{"compound": "amorphous In-Ga oxide (In:Ga = 3:1)", "system": "O atom (bonded to 3 In and 1 Ga; 3.78 Å from the defect) at an O vacancy (charge +2; the missing O was bonded to 3 In; nearest metals In at 2.3 Å, In at 2.4 Å, In at 2.5 Å, In at 2.8 Å and Ga at 3.7 Å)", "method": "r²SCAN", "remark": "such values missed their lab check; a learned potential made the glass", "quadrupole coupling C_Q of ¹⁷O [MHz]": 1.45, "field-gradient asymmetry η": 0.49}
{"compound": "cubic diamond (carbon)", "system": "point defect Os(C), overall spin moment 0 μB when the defect charge is 0, 1 μB when it is -1", "method": "r²SCAN", "remark": "one charge would lose its carrier to a band; such values missed their lab check", "emission width at 0 K (hole capture at charge -1) [eV]": 0.22}
{"compound": "RhCl(CO)₂* fragmentation step giving RhCl(CO)* + CO* on a RhAl(110) slab with an Al/Rh mixed termination", "method": "optB88-vdW//rev-vdW-DF2", "remark": "the same calculation in rev-vdW-DF2 missed its lab check; it probably has a faster way to split", "activation barrier from the adsorbed reactant [eV]": 0.18, "energy of the transition state relative to the gas-phase reactant [eV]": -3.11}
{"compound": "isolated slab with 8 metal-atom layers built from bulk P21/c Hf0.5Zr0.5O2 in the (101) orientation", "system": "alternating Hf/Zr atomic layers, clean surfaces", "method": "r2SCAN+rVV10", "remark": "not checked against measurements; the k-mesh can miss a band edge", "electron affinity (from the bulk band edge, mean of both faces) [eV]": 1.96}
{"compound": "a-Si3N4 with 4.3 NH2/nm² and 4.3 NH/nm²", "system": "O atom (in CO2; bonded to C; accepting 2 H bonds from N) of reacted CO2 (turned into CH2NO2 (with NH2 from the slab, on Si)), at a coverage of 0.86/nm²", "method": "PBEsol ΔSCF on r2SCAN+rVV10 geometries", "remark": "its lab check passed, but had no case like this; one small patch, and a learned potential made the glass; the surface is metastable, as it has a lower form; other products may be lower", "core-level O 1s binding energy (from the vacuum level of the adsorbate-free surface, calibrated to one measured line) [eV]": 536.26}
{"compound": "reaction Al(CH3CH(CH2)CH3)3Cl* → Al(CH3CH(CH2)CH3)2Cl* + CH3CH(CH2)CH3* on Al-terminated γ-TiAl(110)", "method": "RPBE//rev-vdW-DF2", "remark": "only an estimate, as no saddle converged", "activation barrier from the adsorbed reactant [eV]": 0.37}
{"compound": "InCl3 adsorbed on hydroxylated monoclinic ZrO2(-111), with 4.5 bridging OH per nm²", "system": "coverage 0.75 per nm², intact", "method": "r2SCAN+rVV10", "remark": "a bond of the surface opens", "shortest bond from adsorbate Cl to surface Zr [Å]": 2.76, "shortest bond from adsorbate In to surface O [Å]": 2.10, "shortest hydrogen bond (O-H···Cl, from the surface's H to the acceptor) [Å]": 2.44, "largest change in In-Cl bond length on adsorption [Å]": 0.194}
{"compound": "rutile-structured TiO2 with 2 gallium substituted for titanium and 1 missing oxygen atom per 8 formula units", "system": "lowest-energy site configuration examined, film of (001) orientation biaxially strained to -2%, P1 space group, axes as in ideal rutile with b ≥ a", "method": "GGA-PBEsol", "remark": "the same calculation in PBEsol on the r2SCAN+rVV10 structure missed its lab check", "optical permittivity along a": 6.14, "optical permittivity along b": 6.21, "optical permittivity along c": 6.99}
{"compound": "surface step C2H5* + O* → CH3CH* + OH* on the (0001) face of cobalt", "method": "harmonic transition-state theory on rev-vdW-DF2", "remark": "this method missed its lab check on barriers", "log10 of the forward rate constant in s⁻¹ (200 °C, per site at unit coverages)": 2.1, "log10 of the forward rate constant in s⁻¹ (300 °C, per site at unit coverages)": 4.1, "log10 of the forward rate constant in s⁻¹ (400 °C, per site at unit coverages)": 5.5, "log10 of the backward rate constant in s⁻¹ (300 °C, per site at unit coverages)": 4.6}
{"compound": "Ga2O3 (amorphous)", "system": "H atom (neighbours Ga at 1.58 Å (which has 3 O); nearest O at 2.79 and 2.94 Å) at an O vacancy holding one H (charge 0; as H on metal; the missing O was bonded to 3 Ga; nearest metals Ga at 1.9 Å, Ga at 2.0 Å, Ga at 2.4 Å, Ga at 3.4 Å and Ga at 3.6 Å)", "method": "LAK on r2SCAN geometries", "remark": "a learned potential made the glass; it may ionize in a larger cell; this form is never the stable one in HSE06", "net s spin on the atom (in its PAW sphere) [electrons]": -0.015}
{"compound": "amorphous Ga-Zn oxide (Ga:Zn = 1:2)", "system": "O atom (bonded to 1 Ga and 2 Zn; 3.03 Å from the defect) at interstitial H (charge -1; as H on metal; nearest metals Zn at 1.6 Å, Zn at 1.8 Å, Zn at 2.8 Å, Zn at 3.2 Å and Ga at 3.3 Å)", "method": "HSE06 on r2SCAN geometries", "remark": "such values missed their lab check; a learned potential made the glass; usually not the lowest form at this charge; includes a lasting rearrangement of the glass", "quadrupole coupling C_Q of ¹⁷O [MHz]": 5.53}
{"compound": "the gas-phase dissociative ionization e⁻ + InMe2F → InMeF + CH3⁺ + 2 e⁻", "method": "B2GP-PLYP-D3(BJ)//ωB97X-D3(BJ)", "remark": "not checked against measurements", "thermochemical threshold energy at 0 K [eV]": 12.36}
{"compound": "non-crystalline Al2O3 layer over a non-crystalline InGa3Zn2O8 underlayer", "system": "Zn atom (bonded to 4 O at 1.87 to 2.26 Å; 2.3 Å from the defect's centre; 0.8 Å into the amorphous InGa3Zn2O8 from the interface) at a Ga vacancy with added 2 H (charge -1; 2.4 Å into the amorphous InGa3Zn2O8 from the interface) in a stack", "method": "HSE", "remark": "one small model of the interface; includes a wider rearrangement of the stack", "intrinsic-atomic-orbital (IAO) charge of Zn (ground state) [e]": 1.52}
{"compound": "monoclinic hafnia", "system": "Si(Hf)–Si(Hf) center, charge state -2, C1 symmetry", "method": "r²SCAN", "mean distance from Si to 4 O neighbours (for the defect's Si with the shorter distance to its nearest O) [Å]": 1.673, "mean distance from Si to 3 O neighbours (for the defect's Si with the longer distance to its nearest O) [Å]": 1.776, "net spin moment [μB]": 0}
{"compound": "substrate-free 1L h-BN with one adsorbed Se atom", "method": "dielectric-dependent range-separated hybrid r2SCAN", "remark": "such values missed their lab check", "transition level above valence band (+1/0) [eV]": 1.12, "transition level relative to the vacuum level (+1/0) [eV]": -6.72, "transition level above valence band (0/-1) [eV]": 4.88, "transition level relative to the vacuum level (0/-1) [eV]": -2.96}
{"compound": "amorphous InGaZnO4 of low density (4.75 g/cm³)", "system": "O atom (bonded to 2 In and 1 Zn; 2.61 Å from the defect) at interstitial H (charge -1; as a hydroxyl; nearest metals Zn at 2.4 Å, In at 2.5 Å, Zn at 2.5 Å, Zn at 2.9 Å and Ga at 3.1 Å)", "method": "r²SCAN", "remark": "not checked against measurements; a learned potential made the glass; metals trap two of the electrons, and in HSE06 such forms are almost never as stable as charge +1; without the cell's charged background, about 0.2 eV higher per unit of positive charge; with the core hole its sign may differ", "initial-state O 1s binding-energy shift (relative to its element's mean in the defect-free film) [eV]": 0.09, "initial-state O 1s binding-energy shift (relative to the same atom without the defect) [eV]": 0.12}